Mg2SnSiN4 (I-42m) by r2SCAN meta-GGA → root-mean-square displacement of Mg along one axis at 298 K 0.068 Å, root-mean-square displacement of Sn along one axis at 298 K 0.060 Å, root-mean-square displacement of Si along one axis at 298 K 0.057 Å, root-mean-square displacement of N along one axis at 298 K 0.066 Å
ZnBeS2 (zinc beryllium sulfide) (Pmn2_1, no. 31), absolute temperature 300 K by r2SCAN meta-GGA → frequency below which phonons contribute 50% of κL in 100 nm grains 84 cm-1, frequency below which phonons contribute 90% of κL in 100 nm grains 227 cm-1